Computed values

formula & space group & system & theory & remark & result \\
\hline
cubic caesium calcium bromide & - & n-type carriers & HSE06 + SOC & - & (S²σ/τ)_max at T = 300 K 9.0 ×10¹⁰ W/(m K² s); (S²σ/τ)_max at T = 900 K 61 ×10¹⁰ W/(m K² s) \\
magnesium cadmium selenide (MgCd$_{4}$Se$_{5}$) & R3m, No. 160 & - & r2SCAN + SOC & - & intrinsic S$_{aa}$(600 K) -734 uV/K; intrinsic Seebeck coefficient along the c axis at 600 K -1022 uV/K \\
intermetallic Ni$_{5}$Rh$_{6}$Cu & Immm, No. 71 & - & r2SCAN + SOC & - & orbital moment of Cu for c-axis magnetisation 0.003 Bohr magnetons \\
GeNb$_{2}$O$_{6}$ & C2/c, No. 15 & - & r2SCAN + SOC & - & undoped electrical conductivity over relaxation time at 900 K 2.6e-05 ×10¹⁸ per Ω m s \\
Ca2NiRhN2 & Pmmm & - & r2SCAN meta-GGA & - & luminous transmittance of a 10 nm thick film 51 % \\
strontium vanadium molybdenum oxide (Sr$_{2}$VMoO$_{6}$) & Cmmm, No. 65 & - & r2SCAN+U shifted to the HSE06 gap & - & α$_{dir}$(589 nm) 25 per μm \\
magnesium tin nitride (Mg$_{2}$SnN) & R$\bar{3}$m, No. 166 & - & r2SCAN meta-GGA & - & luminous transmittance of a 10 nm thick film 36 % \\
Ca11Al14O32 & C2 & N on O's site, site 4c at 0.15 0.55 0.44 & r2SCAN with HSE06 band edges & - & ZPL position for electron capture by a center of charge 0 2.45 eV \\
monoclinic CuO & C2/c & - & PBE0 & in its own antiferromagnetic order & magnetic moment 0.00 Bohr magnetons per atom \\
intermetallic LaNiAuSn$_{2}$ & P4/nmm, No. 129 & - & r2SCAN meta-GGA & - & Au-site V$_{zz}$ -14.1 ×10²¹ V/m²; Au-site field-gradient asymmetry parameter 0.00; unsigned quadrupole coupling constant (QCC) of Au 186 MHz; highest ν$_{NQR}$(Au) 93.1 MHz \\
CNSc$_{4}$ & C2/m, No. 12 & - & r2SCAN meta-GGA & - & n(Sc 3d) per atom summed over filled states 1.7; occupied Sc 3d band center relative to the Fermi level -2.05 eV; n(C 2p) per atom summed over filled states 3.5; occupied C 2p band center relative to the Fermi level -2.57 eV; n(N 2p) per atom summed over filled states 4.3; occupied N 2p band center relative to the Fermi level -4.17 eV \\
intermetallic Ni$_{3}$Ir$_{2}$Ga$_{3}$ & Cmmm, No. 65 & 193Ir Mössbauer spectrum & r2SCAN meta-GGA & - & Mössbauer quadrupole splitting of iridium -2.11 mm/s; Ir-site V$_{zz}$ -13.6 ×10²¹ V/m²; Ir-site field-gradient asymmetry parameter 0.24 \\
Br$_{2}$Cl$_{2}$K$_{2}$Ni & Fmmm, No. 69 & - & r2SCAN+U+rVV10 & - & Cl-site V$_{zz}$ 9.80 ×10²¹ V/m²; Cl-site field-gradient asymmetry parameter 0.45; unsigned quadrupole coupling constant (QCC) of Cl 19.4 MHz; highest ν$_{NQR}$(Cl) 10.0 MHz \\
fergusonite yttrium niobate & - & Nb self-interstitial (Nb$_{\mathrm{i}}$) & r2SCAN with HSE06 band edges & - & spectral width of the emission at T = 300 K (e⁻ capture, initial q = +5) 0.56 eV \\
beta-boron trioxide & Cmc2$_{1}$, No. 36 & C-for-O substitution (CO), Wyckoff site 8b, x = 0.21, y = 0.13, z = 0.35, growth conditions minimizing the defect formation energy & r2SCAN with HSE06 band edges & further charges may be stable & E$_{form}$ at the VBM (q = +3) -0.41 eV \\
chalcopyrite BeP$_{2}$Sn & - & Sn self-interstitial (Sn$_{\mathrm{i}}$) & r2SCAN with HSE06 band edges & further charges may be stable & (+3/+2) defect level above the top of the valence band 0.42 eV; (+3/+2) defect level below the bottom of the conduction band 1.22 eV; (+2/0) defect level above the top of the valence band 0.63 eV; (+2/0) defect level below the bottom of the conduction band 1.01 eV \\